Simulation summary

## silver zinc gallium telluride (AgZnGaTe3) (Cm), (010) face, film 4.3 angstroms in thickness
mTASK results
ionization energy: 5.2 eV

## SrO4Cl2 (Ccce), two-dimensional structure, 2 layers thick
rev-vdW-DF2 results
ionization energy: 4.9 eV

## zirconium tin sulfide (ZrSnS4), two-dimensional structure
DFT-LDA results
ionization energy: 6.9 eV

## ordered GaP0.4Sb0.6 (100) (Imm2), film 6.2 angstroms in thickness
PBEsol+D3(BJ) results
ionization energy: 4.9 eV

## CsMgBr3 (caesium magnesium bromide) (P63/mmc), (10-10) face, film 13.1 angstroms in thickness
LAK results
ionization energy: 6.2 eV

## SnPtO4, neutral Sn vacancy in a sheet, 36-atom cell
HSE06 hybrid DFT results
ionization energy: 8.3 eV

## GaAl2P2Sb (010) (Cm), film 10.0 angstroms in thickness
r2SCAN meta-GGA results
ionization energy: 5.5 eV

## LaZnPO (101) (P4/nmm), film 10.9 angstroms in thickness
HSE06 hybrid DFT results
ionization energy: 3.1 eV

## Ba2PrSbO6 (10-10) (R-3), film 3.5 angstroms in thickness
DFT (PBEsol) results
ionization energy: 3.3 eV

## KZn4P3 (R-3m), (11-20) surface, 8.0 Å film
r2SCAN meta-GGA results
ionization energy: 4.4 eV

## BaCuAs (P213), (001) surface, 16.5 Å film
mTASK results
ionization energy: 2.3 eV

## SrAsH (110) (P21/m), film 9.5 angstroms in thickness
HISS results
ionization energy: 4.2 eV

## lanthanum copper fluoride (LaCu2F6) (C2/m), (010) face, film 4.1 angstroms in thickness
HISS results
remark: doubtful: the cells may be in different spin or electronic states, so their differences needn't come from the stated change
ionization energy: 5.5 eV

## tin platinum oxide (SnPt2O6), two-dimensional structure
sX-LDA results
ionization energy: 9.1 eV

## Ba4PBiO (100) (I4mm), film 5.1 angstroms in thickness
DFT-LDA results
ionization energy: 1.4 eV

## titanium tin oxide (Ti2SnO6) (P-31m), (11-20) face, film 10.0 angstroms in thickness
HISS+SOC results
ionization energy: 9.3 eV

## BiAs3Se6 (100) (P21/m), film 21.9 angstroms in thickness
HISS results
ionization energy: 5.7 eV

## Al2SiS (110) (I-42d), film 3.9 angstroms in thickness
WC results
ionization energy: 5.2 eV

## Ra2PbTeO6 (Fm-3m), (110) surface, 9.2 Å film
r2SCAN meta-GGA results
ionization energy: 4.9 eV

## ordered Hg0.5Zn0.5S (110) (Pmn21), film 10.6 angstroms in thickness
MS1 results
ionization energy: 6.0 eV

## ZrS2Br2, Sb atom occupying a S lattice site (site 1 of 2) in a sheet, doped with 25% antimony
r2SCAN meta-GGA results
remark: doubtful
ionization energy: 5.7 eV

## Mg2Cd3S4Se (11-20) (R3m), film 4.1 angstroms in thickness
HSE12s results
ionization energy: 6.7 eV

## Li2O (dilithium oxide) (P42/mnm), (101) face, film 12.4 angstroms in thickness
HISS results
ionization energy: 5.5 eV

## Cd4ZnS3Se2 (010) (Cm), film 8.2 angstroms in thickness
BEEF-vdW results
ionization energy: 6.1 eV